{"compound": "Al2SiO5", "space_group": "Pnnm", "system": "Sb-on-Si substitution, 1 in every 4 substituted", "method": "AM05", "remark": "doubtful: it includes the strain energy of another functional's geometry", "substitution energy [eV]": 7.06}
{"compound": "CoHfF6", "space_group": "Fm-3m", "system": "Cr-on-Co substitution, 1 in every 4 substituted", "method": "GGA-PBEsol", "remark": "doubtful: the run may have ended in a false, metastable or unconverged electronic or spin state", "substitution energy [eV]": -1.87}
{"compound": "MnGaGe", "space_group": "P4/nmm", "system": "Fe substituting for Mn, 1 in 8", "method": "DFT-LDA", "remark": "doubtful: it includes the strain energy of another functional's geometry", "substitution energy [eV]": -0.16}
{"compound": "Ti6Ge2Si", "space_group": "P31m", "system": "Sb-on-Si substitution, 1 in every 6 substituted", "method": "OFR2", "remark": "doubtful: it includes the strain energy of another functional's geometry", "substitution energy [eV]": 1.36}
{"compound": "Pt2Al3", "space_group": "P-3m1", "system": "Mg-on-Pt substitution, 1 in every 18 substituted", "method": "AM05", "remark": "doubtful: it includes the strain energy of another functional's geometry", "substitution energy [eV]": 3.16}
{"compound": "MnAl12", "space_group": "Im-3", "system": "Nb-on-Mn substitution, 1 in every 4 substituted", "method": "GGA-PBEsol", "substitution energy [eV]": 0.20}
{"compound": "Sr2CoO2Br2", "space_group": "I4/mmm", "system": "N-on-O substitution, 1 in every 10 substituted", "method": "BEEF-vdW", "remark": "doubtful: it includes the strain energy of another functional's geometry", "substitution energy [eV]": 3.41}
{"compound": "ZrPdSi", "space_group": "Pnma", "system": "Li-on-Pd substitution, 1 in every 8 substituted", "method": "GGA-PBEsol", "substitution energy [eV]": 1.57}
{"compound": "Ta3W4Cr", "space_group": "P4/mmm", "system": "vanadium-on-W substitution (14-fold site), 1 in every 16 substituted", "method": "optB86b-vdW", "remark": "doubtful: it includes the strain energy of another functional's geometry", "substitution energy [eV]": 0.03}
{"compound": "Ti4O5", "space_group": "I4/m", "system": "Sb substituting for Ti, 1 in 16", "method": "SG4", "remark": "doubtful: it includes the strain energy of another functional's geometry", "substitution energy [eV]": 6.22}
{"compound": "HfW3Mo4N8", "space_group": "Pm", "system": "O-on-N substitution (site 2 of 8), 1 in every 16 substituted", "method": "HSE", "remark": "doubtful: it includes the strain energy of another functional's geometry", "substitution energy [eV]": -1.49}
{"compound": "tetragonal ZnV2O4", "system": "Sn-on-vanadium substitution, 1 in every 8 substituted", "method": "optB86b-vdW", "remark": "doubtful: it includes the strain energy of another functional's geometry", "substitution energy [eV]": 3.09}
{"compound": "SrMgZn2F8", "space_group": "Cmmm", "system": "Ga-on-Zn substitution, 1 in every 8 substituted", "method": "MACE-MPA-0 (machine-learned potential)", "substitution energy [eV]": -0.65}
{"compound": "YAP (YAlO3)", "system": "B-on-Al substitution, 1 in every 8 substituted", "method": "r²SCAN", "substitution energy [eV]": 3.77}
{"compound": "tialite (Al2TiO5)", "system": "Zr-on-Ti substitution, 1 in every 6 substituted", "method": "r2SCAN+rVV10", "substitution energy [eV]": -0.35}
{"compound": "L12 PtCu3", "system": "Cr-on-Cu substitution, 1 in every 24 substituted", "method": "r²SCAN", "substitution energy [eV]": 0.08}
{"compound": "CuInSiTe4", "space_group": "I-4", "system": "Mn-on-Cu substitution, 1 in every 5 substituted", "method": "GAM", "remark": "doubtful: it includes the strain energy of another functional's geometry", "substitution energy [eV]": 0.07}
{"compound": "In2Al5Sb7", "space_group": "I-4m2", "system": "Cd-on-Al substitution (site 3 of 3), 1 in every 10 substituted", "method": "r2SCAN+D3(BJ)-ATM+SOC", "remark": "doubtful: it includes the strain energy of another functional's geometry", "substitution energy [eV]": 0.76}
{"compound": "NbVCo2Ge2", "space_group": "Pm", "system": "Fe-on-Co substitution (site 1 of 8), 1 in every 16 substituted", "method": "MACE-MPA-0+D3(BJ) (machine-learned potential)", "substitution energy [eV]": 0.15}
{"compound": "AlB2-type VB2", "system": "Ga-on-B substitution, 1 in every 16 substituted", "method": "DFT-LDA", "remark": "doubtful: it includes the strain energy of another functional's geometry", "substitution energy [eV]": 4.20}
{"compound": "Ti3Ir2Sn3", "space_group": "P-62m", "system": "Sc-on-Ti substitution, 1 in every 9 substituted", "method": "r2SCAN-L", "remark": "doubtful: it includes the strain energy of another functional's geometry", "substitution energy [eV]": -0.54}
{"compound": "HfSn2PtS8", "space_group": "P3m1", "system": "Br substituting for S (site 6 of 8), 1 in 24", "method": "GGA-PBEsol", "remark": "doubtful: it includes the strain energy of another functional's geometry", "substitution energy [eV]": -0.03}
{"compound": "Zn2SiO5", "space_group": "Imm2", "system": "Ga substituting for Si, 1 in 4", "method": "r2SCAN+D4", "substitution energy [eV]": 5.30}
{"compound": "Ba2PdCuN", "space_group": "P4/mmm", "system": "Cl-on-N substitution, 1 in every 6 substituted", "method": "GGA-PBEsol", "substitution energy [eV]": -0.58}